r²SCAN gives Ag5Au12Al2 (Immm, no. 71) a mean Bader charge (Ag) of 0.23 e, a mean Bader charge (Au) of -0.42 e and a mean Bader charge (Al) of 1.97 e.